Simulation summary

Q: What does r2SCAN+rVV10 give for Fm-3m VN(100)/Cm AlGa₃N₄(010) [wurtzite (11-20)] (remark: this method failed a lab check: work of separation)?
A: The work of separation (WoS) is 1.53 J m-2.

Q: What does r2SCAN+rVV10 with HSE06 band edges give for Pbcn MgNb₂O₆(100) on Pmc2₁ AlGaN₂(100) [wurtzite (11-20)]?
A: The valence band offset E_v(MgNb₂O₆) − E_v(AlGaN₂) is -3.02 eV and the conduction band offset E_c(MgNb₂O₆) − E_c(AlGaN₂) is -2.23 eV.

Task: estimate the r2SCAN+rVV10 with HSE06 band edges result for monolayer phosphorene on Nb(110) (remark: the sheet didn't stay whole; this method failed a lab check: a barrier's change between two contacts, against spectra).
Answer: Schottky barrier Φ_n 0.336 eV and Schottky barrier Φ_p 1.18 eV

Q: What does r2SCAN+rVV10 with HSE06 band edges give for a film of Pm-3m PrMg(110) on Amm2 KNbO₃(010) (remark: this method failed a lab check: a barrier's change between two metals on one substrate; 4f levels left out)?
A: The Schottky barrier Φ_n is -0.211 eV and the Schottky barrier Φ_p is 3.50 eV.

Q: What does r2SCAN+rVV10 give for Pmmn RuB₂(110)/P-3m1 CaZn₂P₂(0001), fit 3 (remark: this method failed a lab check: work of separation)?
A: The work of separation (WoS) is 1.29 J m-2.

Task: estimate the r2SCAN with hybrid band edges result for the 4H-SiC–a-Ta₀.₇Sc₀.₃O₁.₆N₀.₄ interface (remark: a learned potential made the glass; this method failed a lab check: barrier for electrons).
Answer: conduction-band offset ΔE_c (Ta₀.₇Sc₀.₃O₁.₆N₀.₄ minus 4H-SiC) 0.0130 eV

Q: What does r2SCAN+rVV10 give for I-4 Ni3P(100) on Pnma ThS2(100) (remark: this method failed a lab check: work of separation)?
A: The work of separation (WoS) is 1.96 J m-2.

Q: What does r2SCAN+rVV10 give for Pm-3m SrTiO₃(110)/Pna2₁ MgSiN₂(100)?
A: The work of separation (WoS) is 1.85 J m-2, the smallest cross-interface atomic separation is 1.66 Å and the interfacial dipole is -0.556 eV.

Task: estimate the r2SCAN+rVV10 result for Fm-3m ScB₁₂(100)/P6₃/mmc Ru(10-10), fit 2.
Answer: work of separation (WoS) 4.51 J m-2, smallest cross-interface atomic separation 1.95 Å and contact potential difference Φ(ScB₁₂) − Φ(Ru) 0.0953 eV

Task: estimate the r2SCAN+rVV10 result for R-3m CaCN₂(11-20)/P-3m1 SrMg₂Bi₂(0001).
Answer: work of separation (WoS) 0.860 J m-2, smallest cross-interface atomic separation 2.11 Å and interfacial dipole -1.56 eV

Task: estimate the r2SCAN+rVV10 with HSE06 band edges result for a Rh(111) coating on NaTaO₃(001) (orthorhombic perovskite structure).
Answer: Schottky barrier Φ_n 0.733 eV

Task: estimate the r2SCAN+rVV10 result for P4/mmm FePd(101)/P2₁/c Pt₅Se₄(001), fit 2.
Answer: work of separation (WoS) 2.14 J m-2, smallest cross-interface atomic separation 2.45 Å and contact potential difference Φ(FePd) − Φ(Pt₅Se₄) -0.606 eV

Q: What does r2SCAN+rVV10 give for I4/mmm Ba₂SnO₄(001)/I4/mmm Ca₄P₂O(101), fit 2?
A: The work of separation (WoS) is 1.00 J m-2, the smallest cross-interface atomic separation is 2.23 Å and the interfacial dipole is -1.44 eV.

Task: estimate the r2SCAN+rVV10 with HSE06 band edges result for C2/c SrGeO₃(11-1) on C2/c SrSiO₃(100), fit 4.
Answer: valence band offset E_v(SrGeO₃) − E_v(SrSiO₃) -0.995 eV and conduction band offset E_c(SrGeO₃) − E_c(SrSiO₃) -2.18 eV

Task: estimate the r2SCAN+rVV10 with HSE06 band edges result for Ama2 Sr₂GeSe₄(100) on Fm-3m MnS(100).
Answer: valence band offset E_v(Sr₂GeSe₄) − E_v(MnS) -0.576 eV and conduction band offset E_c(Sr₂GeSe₄) − E_c(MnS) -0.763 eV

Task: estimate the r2SCAN+rVV10 result for I-42d ZnGeAs₂(110)/I-42d CuGaSe₂(110).
Answer: work of separation (WoS) 1.38 J m-2, smallest cross-interface atomic separation 2.33 Å and interfacial dipole -0.0123 eV

Q: What does r2SCAN+rVV10 give for P6₃/mmc V₂AlC(0001)/I-42d AgInSe₂(101) (remark: this method failed a lab check: work of separation)?
A: The work of separation (WoS) is 2.94 J m-2.

Task: estimate the r2SCAN+rVV10 result for Fm-3m CoSi₂(110)/P6₃mc AlN(11-20).
Answer: smallest cross-interface atomic separation 1.82 Å and interfacial dipole 1.29 eV

Q: What does r2SCAN+rVV10 give for P6₃/mmc Ti₂AlN(0001)/Fd-3m ZrMo₂(111), fit 2?
A: The work of separation (WoS) is 5.18 J m-2, the smallest cross-interface atomic separation is 2.57 Å and the contact potential difference Φ(Ti₂AlN) − Φ(ZrMo₂) is 0.174 eV.

Task: estimate the r2SCAN+rVV10 result for P4₂/mnm IrO₂(100)/Pnma YCrO₃(001) (remark: this method failed a lab check: work of separation).
Answer: work of separation (WoS) 3.78 J m-2

Task: estimate the r2SCAN+rVV10 with HSE06 band edges result for C222₁ Y₃TaO₇(010) on Immm LiC(011).
Answer: valence band offset E_v(Y₃TaO₇) − E_v(LiC) 0.351 eV and conduction band offset E_c(Y₃TaO₇) − E_c(LiC) 0.773 eV

Q: What does r²SCAN give for ReSi/Si(100)?
A: The interfacial energy is 1.55 J m-2.

Task: estimate the r2SCAN+rVV10 with HSE06 band edges result for a film of Pm-3m YMg(100) on I-42d ZnSnAs₂(100) (remark: this method failed a lab check: a barrier's change between two metals on one substrate).
Answer: Schottky barrier Φ_n 0.270 eV and Schottky barrier Φ_p 0.374 eV

Task: estimate the r2SCAN+rVV10 result for Fm-3m LaH₂(110)/Pbam PbZrO₃(001) (remark: this method failed a lab check: work of separation).
Answer: work of separation (WoS) 1.19 J m-2

Task: estimate the r2SCAN+rVV10 result for Pbcn W₂C(010)/C2/m MgV₂O₆(001).
Answer: smallest cross-interface atomic separation 1.86 Å

Task: estimate the r2SCAN+rVV10 with HSE06 band edges result for Cmc2₁ Ge₂ON₂(110) on Pna2₁ MgSiN₂(010).
Answer: valence band offset E_v(Ge₂ON₂) − E_v(MgSiN₂) -1.28 eV and conduction band offset E_c(Ge₂ON₂) − E_c(MgSiN₂) -2.41 eV

Q: What does r2SCAN+rVV10 give for Ccce AuSn₄(010)/F-43m ThNiSn(100) (remark: this method failed a lab check: work of separation)?
A: The work of separation (WoS) is 1.78 J m-2.

Q: What does r2SCAN+rVV10 give for Fm-3m HgF₂(100)/Cmc2₁ Ca₃Ti₂O₇(100)?
A: The work of separation (WoS) is 1.84 J m-2, the smallest cross-interface atomic separation is 2.10 Å and the interfacial dipole is 4.15 eV.

Q: What does r2SCAN+rVV10 with HSE06 band edges give for 1L-CaFI/1L-arsenene (remark: this method failed a lab check: barrier for holes)?
A: The valence band offset E_v(arsenene) − E_v(CaFI) is 1.40 eV.

Q: What does r2SCAN+rVV10 give for Fm-3m Ag(100)/I4/mmm OsAl₂(001)?
A: The smallest cross-interface atomic separation is 2.52 Å and the interfacial dipole is 1.07 eV.

Task: estimate the r2SCAN+rVV10 result for R-3m CdCN₂(01-12)/F-43m YNiSb(110).
Answer: work of separation (WoS) 1.31 J m-2, smallest cross-interface atomic separation 2.11 Å and interfacial dipole -0.177 eV

Task: estimate the r2SCAN+rVV10 result for R-3m GaGeTe(0001)/R-3m Tl₂O(0001).
Answer: work of separation (WoS) 0.262 J m-2, smallest cross-interface atomic separation 3.96 Å and interfacial dipole -0.0544 eV